LDA predicts that Zr₃Si₅C₈ [P3m1, trigonal] (+2% axial strain in the [0001] direction) has a mean electron effective mass of 0.80 m_e. PBEsol gives ScSi₂TaO₈ [I-4m2, tetragonal] a mean electron effective mass of 1.54 m_e. PBE gives Sr₂CaMoO₆ [Fm-3m, cubic] (external pressure of 8 GPa) a mean electron effective mass of 0.81 m_e. PBEsol predicts that Sc4InN5 [R-3m] (-0.75% uniaxial strain along [11-20]) (remark: doubtful) has a mean electron effective mass of 0.35 m_e. PBE predicts that MgZnO₂ [Pm, monoclinic] ((001) plane strained biaxially by -2.25%, remaining dimensions unchanged) has a mean electron effective mass of 0.28 m_e. PBE+D3(BJ) gives Sn₂S₃Se [Pm, monoclinic] ((100)-plane biaxial strain: +3%) a mean electron effective mass of 0.35 m_e. GFN1-xTB (tight binding) predicts that WSeS [P-3m1, trigonal] (+2.4% strain along [1-100], no Poisson relaxation) has a mean electron effective mass of 0.55 m_e. mBJ gives KTcO4 [I41/a] (at 3 GPa) a mean electron effective mass of 4.38 m_e.